Simulation summary

CuPt-ordered InGaSb2 (space group R3m) by GGA-PBE → atomic volume 33.0 Å³/atom
cubic BZO (space group Pm-3m, no. 221), neutral Zr vacancy, 35-atom host supercell, chemical potentials taken from the elemental phases by SevenNet-0 (machine-learned potential) → formation enthalpy 15.38 eV
fcc nickel by WC → net magnetization 0.66 μ_B/atom; vs measured: saturation moment per atom = 0.6 μB (bulk value)
CoAuSi2 (space group Pmn21, no. 31) by PW91 → DOS within ~0.2 eV of E_F 0.368 states/eV per atom
AlB3N3P (space group Cm), (010) surface, 7.0 Å film by HSE06@PBE → electron affinity (EA) 3.70 eV
CoNi2Si6 (space group Immm) by GGA-PBEsol → length of lattice vector a 3.775 Å, b-axis length 5.346 Å, unit-cell parameter c 11.34 Å
Hf2Zr2Te4SSe3, sheet by GGA-PBEsol → DOS within ~0.4 eV of E_F 0.213 states/eV per atom, E_mix (reference: Hf2Zr2S5Se3 and Hf2Zr2Te5Se3 sheets of the same type) 4.753 meV/atom
GaAlAsSb (space group Cm, no. 8) by r²SCAN → conduction-band effective mass 0.07 m_e
Al4Sb3Bi (space group Pmm2) by PBE+D3(BJ) → hole effective mass (harmonic mean over directions) 0.139 m_e, modulus of rigidity (Hill average) 28.99 GPa, isotropic Young's modulus in the Voigt–Reuss–Hill (VRH) scheme 73.30 GPa, maximum zone-centre vibrational frequency of the computational cell 338.7 cm-1, VRH Poisson's ratio 0.264, polycrystalline longitudinal sound velocity 4.367 km s⁻¹
Ge2SSe (space group P21/m), sheet, 2 layers by HSE06@PBE → electron affinity (EA) 3.26 eV
PtCu, (11-20) slab, ~10 Å thick ({110} of the parent cubic lattice), outermost Cu replaced by Co by r²SCAN → DOS within ~0.2 eV of E_F 0.543 states/eV per atom, degree of spin polarisation around E_F -30.14 %, maximum local spin moment 2.255 Bohr magnetons
In4AlGa3S4Se4 (space group Pm, no. 6) by PBE+D3(BJ) → formation energy -0.60 eV/atom
Ti4AlC2As (space group P-6m2, no. 187), substitutional Ga impurity at the Al site, 1 out of 4 by GGA-PBEsol → DOS within ~0.4 eV of E_F 0.483 states/eV per atom
Zr2ScRu3P3 (space group Amm2, no. 38) by GGA-PBE → avg. distance from Zr to its 11 NNs 2.856 Å
Nb2C (space group P-3m1), (11-20) surface, 6.3 Å film by DFT-LDA → work function φ 3.21 eV
RuNi2Si6(001) slab (space group Immm, no. 71), film thickness 17.4 Å by GGA-PBEsol → work function φ 5.09 eV